Relaxed structures from a DFT study of the etch step (*O)3Si(OH) + HF(g) + H2O(g) → (*O)2SiF(OH) + *OH + H2O(g) (HF breaking the Si-O back bond, with H2O as the proton's relay) on amorphous SiO2 with 2.1 OSiMe3 and 2.1 OH per nm²

They can include metastable forms, forms that only their symmetry keeps from distorting, and reference structures, such as a clean host or a free molecule. Many lattices were held, and may come from another functional. Learned potentials proposed many of the starting structures, and made any amorphous part.

A slab (9 C, 1 F, 39 H, 61 O and 32 Si atoms), relaxed in r2SCAN+rVV10 with the first 34 atoms held:
142
Lattice="12.0481 0 0 -0.1842 12.0409 0 0 0 27.5" pbc="T T F"
H 6.495 8.504 6
H 1.397 2.37 6.221
H 5.891 4.253 6.189
H 11.44 11.547 6.235
O 0.269 11.591 6.618
O 0.771 2.226 6.933
O 8.161 3.645 7.092
H 10.633 4.226 7.212
Si 6.606 3.958 7.436
Si 6.571 8.685 7.449
Si 0.771 0.764 7.654
O 7.192 10.182 7.743
H 2.94 4.14 7.884
Si 9.444 3.98 8.027
O 5.941 2.668 8.148
O 7.549 7.546 8.092
O 5.076 8.57 8.086
O 2.237 0.405 8.21
O 6.488 5.182 8.481
O 9.145 0.083 8.704
O 11.695 0.874 8.784
O 9.067 5.368 8.81
O 3.884 10.753 8.875
O 9.703 2.679 8.951
Si 7.654 6.183 8.968
Si 7.948 10.878 9
Si 3.326 0.06 9.347
Si 10.2 1.178 9.301
Si 4.285 9.267 9.312
O 8.806 9.659 9.647
O 2.968 8.441 9.835
O 6.863 11.426 10.101
O 5.329 9.28 10.562
O 2.308 11.819 10.685
Si 3.013 4.295 9.331
O 3.015 5.892 9.45
O 4.473 1.162 9.662
Si 5.364 2.515 9.667
O 4.382 3.745 9.993
O 1.803 3.602 10.163
O 7.321 6.436 10.531
Si 2.855 7.016 10.568
O 6.535 2.614 10.8
O 10.337 1.093 10.908
Si 9.204 9.475 11.212
O 1.414 6.786 11.275
O 10.685 10.024 11.478
O 11.736 3.255 11.574
O 4.145 7.017 11.569
Si 1.304 3.32 11.683
O 9.018 7.964 11.716
Si 7.103 11.475 11.7
O 9.04 3.163 11.791
Si 10.453 2.349 11.942
Si 4.975 8.386 11.904
Si 7.602 2.431 12.01
Si 7.676 7.078 11.966
Si 2.011 0.297 12.138
O 7.931 0.849 12.082
O 8.177 10.353 12.103
O 1.982 1.93 12.225
O 0.322 11.835 12.38
O 6.417 7.984 12.501
O 1.697 4.583 12.655
Si 1.169 6.131 12.747
O 5.842 11.26 12.694
O 3.966 9.238 12.839
Si 11.402 10.623 12.796
O 7.978 6.011 13.124
O 11.705 6.173 13.329
O 0.237 9.384 13.346
O 2.77 11.624 13.261
O 10.713 1.827 13.442
O 7.089 2.78 13.508
O 1.95 7.2 13.712
O 10.298 11.253 13.831
Si 3.36 10.263 13.927
Si 1.145 8.484 14.347
Si 5.959 11.237 14.337
Si 10.268 0.705 14.514
H 8.01 10.329 14.465
H 4.309 3.572 14.749
Si 8.313 6.266 14.713
Si 7.315 1.853 14.847
O 9.726 7.075 14.802
O 7.128 10.238 14.85
O 6.178 0.709 14.857
O 8.723 1.05 14.883
Si 11.25 6.565 14.869
O 2.281 9.508 14.877
O 4.572 10.644 14.929
H 5.296 5.028 14.959
H 7.04 8.066 15.218
O 7.139 7.127 15.423
O 0.113 7.835 15.401
C 4.69 4.285 15.487
O 8.588 4.887 15.465
H 7.938 4.209 15.715
O 11.16 0.76 15.839
O 11.525 5.319 15.822
H 3.83 4.817 15.909
O 7.065 2.814 16.117
H 10.488 9.698 16.14
H 1.298 10.977 16.641
H 0.493 2.619 16.675
H 4.373 1.353 16.831
Si 5.669 3.448 16.83
H 1.882 3.707 16.769
H 4.587 10.502 16.842
H 9.076 10.519 16.856
C 10.141 10.294 16.987
Si 11.103 11.868 17.225
C 0.949 3.419 17.264
Si 11.847 4.874 17.386
H 1.607 0.458 17.543
C 0.876 11.553 17.47
C 4.71 2.055 17.601
H 6.777 5.503 17.636
H 9.736 3.624 17.702
H 6.236 11.43 17.723
F 7.069 11.907 17.653
H 1.572 6.564 17.771
O 4.827 10.696 17.764
H 10.223 9.667 17.882
H 3.828 2.444 18.119
C 6.272 4.652 18.102
H 4.15 11.314 18.063
C 10.242 4.445 18.216
H 9.565 5.305 18.202
H 5.336 1.518 18.318
H 1.202 3.018 18.251
C 0.629 6.295 18.257
H -0.003 7.188 18.262
H 1.048 10.985 18.391
H 9.521 1.022 18.451
C 10.572 0.785 18.644
H 5.432 5.045 18.684
H 11.11 1.718 18.828
H 6.97 4.175 18.795
H 10.397 4.152 19.26
H 0.85 6.036 19.298
H 10.61 0.186 19.559

A slab (9 C, 1 F, 39 H, 61 O and 32 Si atoms), relaxed in r2SCAN+rVV10 with the first 34 atoms held:
142
Lattice="12.0481 0 0 -0.1842 12.0409 0 0 0 27.5" pbc="T T F"
H 6.495 8.504 6
H 1.397 2.37 6.221
H 5.891 4.253 6.189
H 11.44 11.547 6.235
O 0.269 11.591 6.618
O 0.771 2.226 6.933
O 8.161 3.645 7.092
H 10.633 4.226 7.212
Si 6.606 3.958 7.436
Si 6.571 8.685 7.449
Si 0.771 0.764 7.654
O 7.192 10.182 7.743
H 2.94 4.14 7.884
Si 9.444 3.98 8.027
O 5.941 2.668 8.148
O 7.549 7.546 8.092
O 5.076 8.57 8.086
O 2.237 0.405 8.21
O 6.488 5.182 8.481
O 9.145 0.083 8.704
O 11.695 0.874 8.784
O 9.067 5.368 8.81
O 3.884 10.753 8.875
O 9.703 2.679 8.951
Si 7.654 6.183 8.968
Si 7.948 10.878 9
Si 3.326 0.06 9.347
Si 10.2 1.178 9.301
Si 4.285 9.267 9.312
O 8.806 9.659 9.647
O 2.968 8.441 9.835
O 6.863 11.426 10.101
O 5.329 9.28 10.562
O 2.308 11.819 10.685
Si 3.007 4.303 9.325
O 3.016 5.9 9.435
O 4.468 1.165 9.664
Si 5.357 2.52 9.661
O 4.369 3.745 9.99
O 1.79 3.627 10.16
O 7.349 6.431 10.539
Si 2.87 7.015 10.563
O 6.532 2.65 10.777
O 10.346 1.076 10.908
Si 9.227 9.49 11.199
O 1.432 6.788 11.279
O 4.172 7.004 11.549
O 10.711 10.041 11.45
O 11.741 3.253 11.577
O 9.052 3.154 11.727
Si 1.305 3.335 11.681
O 9.041 7.981 11.723
Si 7.034 11.451 11.746
Si 10.454 2.344 11.926
Si 4.999 8.375 11.89
Si 7.606 2.444 11.97
Si 7.707 7.081 11.971
Si 2.028 0.324 12.128
O 7.856 0.855 12.079
O 8.208 10.378 12.077
O 2 1.952 12.215
O 0.353 11.847 12.398
O 6.438 7.982 12.491
O 1.699 4.59 12.664
Si 1.188 6.142 12.753
O 3.947 9.211 12.796
Si 11.422 10.63 12.776
O 5.899 11.12 12.843
O 8.014 6.04 13.155
O 2.826 11.672 13.235
O 11.725 6.2 13.34
O 0.252 9.375 13.306
O 10.689 1.829 13.432
O 7.162 2.89 13.466
O 1.978 7.21 13.713
H 7.737 9.934 13.739
Si 3.381 10.28 13.829
O 10.33 11.252 13.818
Si 1.171 8.506 14.32
Si 10.241 0.692 14.488
O 6.159 0.778 14.618
H 4.329 3.553 14.637
O 7.374 10.084 14.627
Si 8.322 6.349 14.743
Si 6.151 11.187 14.653
Si 7.306 1.883 14.75
O 9.761 7.113 14.833
O 2.297 9.562 14.818
O 8.704 1.054 14.869
H 5.274 5.021 14.927
Si 11.28 6.602 14.878
O 4.566 10.582 14.929
H 7.203 8.246 15.211
C 4.667 4.248 15.412
O 7.181 7.289 15.395
O 0.155 7.872 15.401
O 8.536 4.995 15.566
H 7.909 4.262 15.674
O 11.13 0.768 15.826
H 3.783 4.748 15.823
O 11.566 5.359 15.834
H 4.264 10.496 16.008
O 7.057 2.805 16.061
H 10.499 9.67 16.203
F 6.317 11.216 16.356
H 1.242 10.99 16.509
H 4.39 1.274 16.61
H 0.487 2.627 16.639
Si 5.634 3.387 16.746
H 1.91 3.672 16.704
H 9.064 10.524 16.768
C 10.114 10.311 17
C 0.982 3.409 17.222
Si 11.091 11.876 17.194
O 4.018 10.499 17.285
C 4.703 1.923 17.434
Si 11.925 4.897 17.38
C 0.875 11.526 17.391
H 1.611 0.426 17.495
H 3.221 11.014 17.488
H 4.803 11.02 17.54
H 9.791 3.711 17.733
H 6.663 5.433 17.657
H 1.705 6.544 17.707
H 10.135 9.731 17.929
H 3.812 2.245 17.982
H 5.344 1.35 18.111
C 6.155 4.562 18.081
H 1.248 2.997 18.201
C 0.78 6.288 18.233
C 10.335 4.503 18.255
H 9.682 5.381 18.275
H 0.166 7.193 18.277
H 1.049 10.902 18.275
H 9.601 1.092 18.493
C 10.649 0.815 18.644
H 5.283 4.921 18.638
H 11.218 1.735 18.796
H 6.837 4.083 18.791
H 10.508 4.182 19.287
H 1.042 6.01 19.259
H 10.708 0.223 19.563

A slab (9 C, 1 F, 39 H, 61 O and 32 Si atoms), relaxed in r2SCAN+rVV10 with the first 34 atoms held:
142
Lattice="12.0481 0 0 -0.1842 12.0409 0 0 0 27.5" pbc="T T F"
H 6.495 8.504 6
H 1.397 2.37 6.221
H 5.891 4.253 6.189
H 11.44 11.547 6.235
O 0.269 11.591 6.618
O 0.771 2.226 6.933
O 8.161 3.645 7.092
H 10.633 4.226 7.212
Si 6.606 3.958 7.436
Si 6.571 8.685 7.449
Si 0.771 0.764 7.654
O 7.192 10.182 7.743
H 2.94 4.14 7.884
Si 9.444 3.98 8.027
O 5.941 2.668 8.148
O 7.549 7.546 8.092
O 5.076 8.57 8.086
O 2.237 0.405 8.21
O 6.488 5.182 8.481
O 9.145 0.083 8.704
O 11.695 0.874 8.784
O 9.067 5.368 8.81
O 3.884 10.753 8.875
O 9.703 2.679 8.951
Si 7.654 6.183 8.968
Si 7.948 10.878 9
Si 3.326 0.06 9.347
Si 10.2 1.178 9.301
Si 4.285 9.267 9.312
O 8.806 9.659 9.647
O 2.968 8.441 9.835
O 6.863 11.426 10.101
O 5.329 9.28 10.562
O 2.308 11.819 10.685
Si 3.028 4.313 9.332
O 3.096 5.905 9.497
O 4.48 1.148 9.656
Si 5.372 2.498 9.676
O 4.374 3.717 10.001
O 1.771 3.674 10.132
O 7.289 6.44 10.524
Si 2.871 7.035 10.597
O 6.51 2.569 10.849
O 10.313 1.122 10.908
Si 9.252 9.415 11.176
O 1.412 6.807 11.267
O 10.741 9.931 11.445
O 11.662 3.344 11.486
Si 1.232 3.384 11.634
O 4.115 7.094 11.651
O 9.035 7.909 11.679
Si 7.123 11.386 11.726
Si 10.436 2.385 11.93
O 8.973 3.122 11.904
Si 4.977 8.453 11.949
Si 7.664 7.078 11.958
O 8.274 10.327 12.047
Si 1.924 0.359 12.069
O 7.935 0.77 12.088
Si 7.554 2.333 12.078
O 1.898 1.984 12.155
O 0.234 11.89 12.205
O 6.427 8.01 12.511
O 1.639 4.611 12.645
Si 1.148 6.169 12.741
Si 11.432 10.637 12.719
O 4.008 9.355 12.895
O 6.004 11.056 12.866
O 7.953 5.996 13.105
O 2.606 11.679 13.223
O 11.679 6.227 13.31
O 0.345 9.473 13.29
O 10.863 1.871 13.394
O 6.991 2.532 13.594
O 1.939 7.225 13.716
O 10.371 11.298 13.785
Si 3.302 10.398 13.906
H 8.628 10.676 14.112
Si 1.17 8.54 14.328
Si 10.445 0.762 14.484
Si 6.354 10.867 14.502
H 4.376 3.265 14.658
Si 8.315 6.151 14.696
O 7.907 10.373 14.672
H 5.292 4.77 14.824
O 9.689 7.021 14.826
O 8.957 1.186 14.948
Si 7.415 1.669 14.938
Si 11.241 6.617 14.851
O 2.311 9.547 14.888
O 4.383 11.117 14.889
O 6.55 0.333 15.17
O 8.66 4.717 15.321
H 6.855 7.776 15.278
O 0.068 7.93 15.341
F 5.907 9.461 15.254
C 4.697 4.032 15.37
O 7.114 6.871 15.506
O 11.435 0.775 15.743
H 8.008 4.089 15.671
H 3.8 4.544 15.733
O 11.607 5.405 15.826
H 4.293 10.91 15.87
O 7.101 2.672 16.176
H 10.908 9.689 16.374
H 9.399 10.516 16.74
H 4.4 1.198 16.82
Si 5.666 3.308 16.779
H 1.567 11.136 16.828
H 0.715 2.865 16.851
H 1.992 4.055 17.121
C 10.435 10.385 17.07
Si 11.33 12.006 17.201
Si 11.818 5.068 17.433
O 4.384 10.571 17.43
C 1.026 3.696 17.491
H 6.672 5.428 17.529
H 5.174 10.02 17.497
H 1.794 0.706 17.568
C 4.731 1.908 17.584
H 9.744 3.731 17.621
C 1.09 11.784 17.57
H 1.381 6.907 17.894
H 4.579 11.39 17.904
C 6.165 4.591 18.018
H 3.846 2.276 18.112
H 9.469 5.41 18.077
H 10.413 9.899 18.053
H 9.64 1.214 18.217
C 10.178 4.579 18.156
H 11.772 7.428 18.194
H 5.375 1.398 18.311
C 0.417 6.587 18.3
C 10.678 1.004 18.499
H 1.177 3.314 18.506
H 5.284 4.993 18.527
H 1.24 11.321 18.551
H 11.179 1.96 18.658
H 6.835 4.176 18.777
H 10.269 4.312 19.214
H 0.547 6.396 19.371
H 10.66 0.47 19.455

A slab (9 C, 1 F, 39 H, 61 O and 32 Si atoms), relaxed in r2SCAN+rVV10 with the first 34 atoms held:
142
Lattice="12.0481 0 0 -0.1842 12.0409 0 0 0 27.5" pbc="T T F"
H 6.495 8.504 6
H 1.397 2.37 6.221
H 5.891 4.253 6.189
H 11.44 11.547 6.235
O 0.269 11.591 6.618
O 0.771 2.226 6.933
O 8.161 3.645 7.092
H 10.633 4.226 7.212
Si 6.606 3.958 7.436
Si 6.571 8.685 7.449
Si 0.771 0.764 7.654
O 7.192 10.182 7.743
H 2.94 4.14 7.884
Si 9.444 3.98 8.027
O 5.941 2.668 8.148
O 7.549 7.546 8.092
O 5.076 8.57 8.086
O 2.237 0.405 8.21
O 6.488 5.182 8.481
O 9.145 0.083 8.704
O 11.695 0.874 8.784
O 9.067 5.368 8.81
O 3.884 10.753 8.875
O 9.703 2.679 8.951
Si 7.654 6.183 8.968
Si 7.948 10.878 9
Si 3.326 0.06 9.347
Si 10.2 1.178 9.301
Si 4.285 9.267 9.312
O 8.806 9.659 9.647
O 2.968 8.441 9.835
O 6.863 11.426 10.101
O 5.329 9.28 10.562
O 2.308 11.819 10.685
Si 3.036 4.317 9.338
O 3.135 5.903 9.543
O 4.489 1.141 9.656
Si 5.375 2.494 9.677
O 4.376 3.707 10.005
O 1.775 3.668 10.124
O 7.272 6.458 10.516
Si 2.874 7.049 10.623
O 10.306 1.116 10.907
O 6.517 2.574 10.85
Si 9.277 9.403 11.164
O 1.403 6.798 11.261
O 10.775 9.895 11.414
O 11.663 3.33 11.471
Si 1.234 3.365 11.623
O 4.084 7.163 11.711
O 9.019 7.909 11.687
Si 7.176 11.391 11.706
Si 10.44 2.378 11.929
O 8.981 3.127 11.92
Si 7.635 7.092 11.953
Si 4.959 8.52 11.997
O 8.349 10.364 12.035
Si 1.928 0.342 12.077
O 7.953 0.782 12.075
Si 7.559 2.34 12.079
O 1.896 1.97 12.152
O 0.232 11.877 12.186
O 6.422 8.044 12.523
O 1.629 4.591 12.636
Si 1.122 6.141 12.723
Si 11.456 10.607 12.693
O 6.105 11.008 12.874
O 4.052 9.431 12.997
O 7.896 5.979 13.079
O 2.582 11.656 13.234
O 11.64 6.195 13.265
O 0.352 9.434 13.26
O 10.879 1.854 13.387
O 6.993 2.498 13.601
O 1.906 7.171 13.723
O 10.401 11.265 13.78
Si 3.268 10.431 14.039
H 8.876 10.513 14.226
Si 1.14 8.492 14.32
Si 6.611 10.801 14.438
Si 10.475 0.738 14.473
H 4.334 3.084 14.7
Si 8.262 6.1 14.67
O 8.082 10.2 14.686
H 5.234 4.603 14.832
Si 11.196 6.572 14.807
O 9.638 6.96 14.799
O 8.977 1.139 14.928
Si 7.43 1.612 14.924
O 2.262 9.475 14.915
O 6.625 0.221 15.115
F 5.857 9.577 15.147
O 4.083 11.251 15.148
H 6.78 7.7 15.218
O 8.593 4.657 15.284
O 0 7.894 15.3
C 4.652 3.867 15.396
O 7.062 6.818 15.492
O 11.451 0.759 15.739
H 7.942 4.047 15.662
H 3.752 4.374 15.757
O 11.567 5.353 15.773
H 4.207 10.825 16.026
O 7.087 2.566 16.184
H 10.952 9.689 16.382
H 0.726 2.848 16.798
Si 5.643 3.174 16.805
H 9.45 10.49 16.838
H 1.621 11.185 16.81
H 4.464 1.018 16.89
H 1.977 4.056 17.108
C 10.505 10.373 17.107
Si 11.375 12.01 17.208
Si 11.786 5.034 17.384
C 1.01 3.677 17.453
H 6.622 5.327 17.515
H 1.829 0.74 17.57
C 4.757 1.764 17.636
H 9.718 3.685 17.584
C 1.137 11.812 17.564
H 5.335 9.867 17.66
O 4.495 10.338 17.655
H 1.315 6.907 17.807
C 6.139 4.484 18.019
H 9.437 5.367 18.026
H 3.852 2.114 18.142
C 10.148 4.54 18.112
H 11.703 7.39 18.148
H 10.544 9.881 18.086
H 4.658 11.169 18.117
H 9.667 1.197 18.22
C 0.369 6.566 18.236
H 5.408 1.301 18.386
C 10.708 1.004 18.5
H 1.148 3.287 18.466
H 5.258 4.873 18.54
H 1.297 11.338 18.538
H 11.194 1.968 18.655
H 6.829 4.09 18.772
H 10.24 4.282 19.172
H 0.53 6.375 19.303
H 10.701 0.473 19.457

A slab (9 C, 1 F, 39 H, 61 O and 32 Si atoms), relaxed in r2SCAN+rVV10 with the first 34 atoms held:
142
Lattice="12.0481 0 0 -0.1842 12.0409 0 0 0 27.5" pbc="T T F"
H 6.495 8.504 6
H 1.397 2.37 6.221
H 5.891 4.253 6.189
H 11.44 11.547 6.235
O 0.269 11.591 6.618
O 0.771 2.226 6.933
O 8.161 3.645 7.092
H 10.633 4.226 7.212
Si 6.606 3.958 7.436
Si 6.571 8.685 7.449
Si 0.771 0.764 7.654
O 7.192 10.182 7.743
H 2.94 4.14 7.884
Si 9.444 3.98 8.027
O 5.941 2.668 8.148
O 7.549 7.546 8.092
O 5.076 8.57 8.086
O 2.237 0.405 8.21
O 6.488 5.182 8.481
O 9.145 0.083 8.704
O 11.695 0.874 8.784
O 9.067 5.368 8.81
O 3.884 10.753 8.875
O 9.703 2.679 8.951
Si 7.654 6.183 8.968
Si 7.948 10.878 9
Si 3.326 0.06 9.347
Si 10.2 1.178 9.301
Si 4.285 9.267 9.312
O 8.806 9.659 9.647
O 2.968 8.441 9.835
O 6.863 11.426 10.101
O 5.329 9.28 10.562
O 2.308 11.819 10.685
Si 3.01 4.296 9.33
O 3.021 5.894 9.449
O 4.474 1.161 9.662
Si 5.363 2.516 9.666
O 4.377 3.743 9.992
O 1.797 3.606 10.16
O 7.328 6.411 10.542
Si 2.852 7.017 10.566
O 6.534 2.631 10.796
O 10.328 1.081 10.907
Si 9.209 9.468 11.21
O 1.406 6.782 11.261
O 10.702 9.985 11.473
O 11.732 3.242 11.568
O 4.136 7.023 11.575
Si 1.298 3.315 11.678
O 9.01 7.954 11.714
Si 7.115 11.47 11.707
O 9.048 3.166 11.771
Si 10.451 2.336 11.939
Si 4.962 8.397 11.904
Si 7.606 2.446 11.999
Si 7.663 7.082 11.971
Si 1.998 0.296 12.131
O 7.906 0.863 12.089
O 8.199 10.361 12.089
O 1.979 1.929 12.22
O 0.309 11.835 12.341
O 6.409 8.001 12.484
O 1.678 4.581 12.652
Si 1.154 6.13 12.731
O 5.863 11.234 12.713
O 3.96 9.249 12.843
Si 11.414 10.61 12.782
O 7.929 6.064 13.198
O 11.684 6.189 13.301
O 0.276 9.39 13.338
O 2.736 11.62 13.265
O 10.696 1.816 13.441
O 7.129 2.836 13.504
O 1.95 7.181 13.701
O 10.329 11.238 13.824
Si 3.352 10.275 13.933
Si 1.159 8.471 14.341
Si 5.934 11.298 14.35
Si 10.254 0.673 14.5
O 6.146 0.788 14.832
Si 7.332 1.884 14.824
Si 8.22 6.504 14.755
Si 11.231 6.573 14.843
O 9.723 7.114 14.804
O 8.712 1.038 14.865
H 7.302 8.58 14.874
O 2.307 9.472 14.887
O 7.188 10.415 14.876
O 4.549 10.69 14.93
O 7.203 7.681 15.249
O 0.12 7.816 15.387
H 4.407 4.105 15.585
H 7.77 4.413 15.689
O 11.128 0.752 15.838
O 8.11 5.314 15.808
O 11.446 5.301 15.777
H 7.34 10.534 15.842
O 7.164 2.827 16.116
H 10.534 9.736 16.125
H 1.92 3.665 16.276
H 5.408 5.371 16.315
H 0.539 2.569 16.401
H 1.415 11.059 16.444
C 4.856 4.45 16.522
H 5.998 8.145 16.482
H 4.765 9.084 16.505
H 4.408 1.275 16.806
C 1.085 3.363 16.916
O 5.444 8.699 17.078
C 10.354 10.25 17.072
H 4.04 4.698 17.21
H 9.275 10.384 17.195
Si 11.25 11.875 17.199
H 1.755 0.549 17.312
Si 5.966 3.154 17.264
Si -0.016 4.818 17.254
C 1.041 11.633 17.295
H 1.825 6.478 17.402
H 6.294 9.804 17.414
F 6.919 10.59 17.491
C 5.03 1.597 17.646
H 1.508 2.95 17.838
H 9.936 3.64 17.809
H 5.7 0.77 17.902
H 10.685 9.58 17.873
C 0.969 6.199 18.023
H 0.364 7.098 18.173
H 1.313 11.084 18.203
C 10.547 4.409 18.291
H 9.92 5.299 18.405
H 4.371 1.771 18.505
H 7.439 4.696 18.492
H 9.75 1.019 18.57
C 10.814 0.782 18.672
H 11.358 1.719 18.808
C 6.862 3.805 18.75
H 1.355 5.889 19
H 7.552 3.063 19.163
H 10.815 4.056 19.291
H 6.152 4.076 19.537
H 10.935 0.188 19.584

A slab (9 C, 1 F, 39 H, 61 O and 32 Si atoms), relaxed in r2SCAN+rVV10 with the first 34 atoms held:
142
Lattice="12.0481 0 0 -0.1842 12.0409 0 0 0 27.5" pbc="T T F"
H 6.495 8.504 6
H 1.397 2.37 6.221
H 5.891 4.253 6.189
H 11.44 11.547 6.235
O 0.269 11.591 6.618
O 0.771 2.226 6.933
O 8.161 3.645 7.092
H 10.633 4.226 7.212
Si 6.606 3.958 7.436
Si 6.571 8.685 7.449
Si 0.771 0.764 7.654
O 7.192 10.182 7.743
H 2.94 4.14 7.884
Si 9.444 3.98 8.027
O 5.941 2.668 8.148
O 7.549 7.546 8.092
O 5.076 8.57 8.086
O 2.237 0.405 8.21
O 6.488 5.182 8.481
O 9.145 0.083 8.704
O 11.695 0.874 8.784
O 9.067 5.368 8.81
O 3.884 10.753 8.875
O 9.703 2.679 8.951
Si 7.654 6.183 8.968
Si 7.948 10.878 9
Si 3.326 0.06 9.347
Si 10.2 1.178 9.301
Si 4.285 9.267 9.312
O 8.806 9.659 9.647
O 2.968 8.441 9.835
O 6.863 11.426 10.101
O 5.329 9.28 10.562
O 2.308 11.819 10.685
Si 3.011 4.295 9.331
O 3.016 5.892 9.455
O 4.475 1.16 9.661
Si 5.364 2.515 9.666
O 4.38 3.744 9.992
O 1.8 3.598 10.157
O 7.319 6.452 10.524
Si 2.856 7.018 10.571
O 6.54 2.618 10.791
O 10.336 1.096 10.907
Si 9.192 9.472 11.215
O 1.415 6.788 11.278
O 10.671 10.026 11.467
O 11.737 3.257 11.575
O 4.143 7.023 11.574
Si 1.306 3.317 11.68
O 9.012 7.966 11.739
Si 7.099 11.491 11.697
O 9.043 3.167 11.799
Si 10.456 2.35 11.945
Si 4.977 8.388 11.913
Si 7.601 2.44 12.006
Si 7.673 7.067 11.972
Si 2.006 0.296 12.135
O 7.939 0.858 12.073
O 8.154 10.346 12.112
O 1.984 1.929 12.222
O 0.313 11.843 12.352
O 6.418 7.972 12.513
O 1.708 4.58 12.647
Si 1.173 6.124 12.746
O 5.825 11.303 12.68
Si 11.41 10.621 12.775
O 3.979 9.244 12.857
O 7.986 5.946 13.071
O 11.705 6.152 13.322
O 0.264 9.386 13.298
O 2.75 11.614 13.261
O 10.726 1.812 13.436
O 7.059 2.782 13.496
O 1.94 7.193 13.721
O 10.313 11.236 13.822
Si 3.352 10.265 13.943
H 7.835 10.13 14.198
Si 1.135 8.487 14.332
Si 5.909 11.302 14.319
Si 10.264 0.686 14.493
Si 8.412 5.948 14.646
O 8.714 1.031 14.839
Si 7.328 1.87 14.831
O 9.715 6.916 14.844
O 7.147 10.377 14.832
O 6.155 0.758 14.877
Si 11.277 6.528 14.872
O 2.271 9.5 14.883
O 4.554 10.686 14.935
O 8.905 4.472 15.078
H 4.228 3.607 15.367
O 0.064 7.864 15.367
O 7.158 6.52 15.485
H 8.327 3.995 15.698
H 5.215 5.046 15.691
O 11.133 0.741 15.837
O 11.685 5.319 15.828
O 7.177 2.765 16.163
C 4.701 4.201 16.157
H 10.468 9.66 16.215
H 7.331 6.796 16.407
H 6.83 9.75 16.439
H 9.013 10.54 16.711
H 0.407 2.577 16.773
H 3.905 4.603 16.792
H 1.206 10.938 16.768
H 1.887 3.533 16.861
H 4.567 1.084 16.992
C 10.045 10.305 16.99
Si 5.882 3.184 17.165
H 5.528 9.448 17.204
Si 11.014 11.874 17.239
O 6.48 9.542 17.332
C 0.927 3.347 17.35
Si 11.958 4.9 17.407
C 0.76 11.527 17.576
H 1.519 0.412 17.672
H 9.759 3.828 17.738
H 1.79 6.482 17.727
C 5.075 1.629 17.792
H 7.128 8.311 17.765
H 10.004 9.723 17.917
F 7.581 7.448 17.952
C 10.309 4.638 18.225
H 7.129 5.055 18.228
H 9.696 5.545 18.168
C 0.845 6.279 18.241
H 0.266 7.207 18.247
H 5.801 0.952 18.254
H 9.379 1.091 18.331
H 1.13 2.952 18.351
H 0.879 10.959 18.504
C 10.411 0.835 18.594
H 4.329 1.883 18.552
C 6.637 4.138 18.562
H 10.949 1.767 18.783
H 7.379 3.535 19.093
H 5.867 4.428 19.284
H 10.418 4.381 19.283
H 1.076 6.022 19.279
H 10.382 0.266 19.529
